DFT results

At the optPBE-vdW level, Ta substituting for Sr in SrCaGe (P31m) (1 in 9) shows a calculated energy of the lowest unoccupied state relative to the highest occupied state of 0.000 eV.
At the optB86b-vdW level, a neutral missing Se atom (site 4 of 4) in Sc2GeSe4 (R3m, no. 160) (supercell of 28 atoms) shows a calculated energy of the lowest unoccupied state relative to the highest occupied state of 0.017 eV.